| crystal | symmetry | system | functional | remark | result |
|---|---|---|---|---|---|
| Si(100)-(2×1), with one F on each dimer atom | - | etch step (*Ge)(*Si)(*SiF)SiF + F(g) → Si-F-Si, with the radical bridging the two atoms whose bond has parted (F• breaking the Si-Si dimer bond; Ge in place of one of the site's Si neighbours), 1.18 nm² cell | r2SCAN+rVV10 | its electronic state is in doubt | zero-point correction to the reaction energy (from the separated reactants to the product) 0.07 eV |
| a-InGaZnO (In:Ga:Zn = 10:1:1) | - | In atom (bonded to 5 O; to 6 O without the defect; 3.66 Å from the defect) at interstitial H (charge -1; as H on metal; nearest metals In at 1.8 Å, In at 2.8 Å, Zn at 2.9 Å, Ga at 3.2 Å and In at 3.2 Å) | HSE06 on r2SCAN geometries | such values missed their lab check, which had only other elements; a learned potential made the glass; usually not the lowest form at this charge; includes a lasting rearrangement of the glass | quadrupole coupling C_Q of ¹¹⁵In -230 MHz |
| single Y impurity in phosphosilicate glass at 1 P : 8 Si | - | charge +1 e, most stable site in each amorphous cell, cell-averaged | r²SCAN | this method missed its lab check; the glass is a bond-switching model | distance from Y to its nearest atom 2.05 Å |
| cubic Y2O3 | Ia-3 | F on O's site, net spin 0 μB at charge +1 and 1 μB at charge 0 | HSE | the host also self-traps holes; such values missed their lab check | emission width at 0 K (hole capture at charge 0) 0.56 eV |